{"formula": "alpha-CoNaPO₄", "xc": "r²SCAN+U", "largest atomic moment [μB]": 2.59, "magnetisation [T]": 0.00, "lead of parallel spins over the best other order [meV per magnetic atom]": -5}
{"formula": "tetragonal BiY₂", "sg": "I4/mmm", "xc": "r2SCAN", "largest atomic moment [μB]": 0.45, "magnetisation [T]": 0.16, "size of the spin polarisation at Fermi level [%]": 8}
{"formula": "tetragonal CoRb₂F₆", "sg": "I4/mmm", "xc": "r2SCAN", "largest atomic moment [μB]": 0.81, "magnetisation [T]": 0.08}
{"formula": "orthorhombic CoIBr", "sg": "I2₁2₁2₁", "xc": "r²SCANh", "largest atomic moment [μB]": 2.54, "magnetisation [T]": 0.00, "lead of parallel spins over the best other order [meV per magnetic atom]": -30}